Q: What does r2SCAN give for tetragonal Mn2SrAs2 (#139)?
A: The rms atomic displacement of strontium per Cartesian direction at 0 K is 0.050 Å, the rms atomic displacement of manganese per Cartesian direction at 0 K is 0.047 Å and the rms atomic displacement of arsenic per Cartesian direction at 0 K is 0.043 Å.

Task: estimate the r2SCAN+rVV10 result for tetragonal AlGaAg2Te4 (#82) (remark: without LO-TO splitting).
Answer: highest-frequency Γ mode without LO–TO splitting 306 cm-1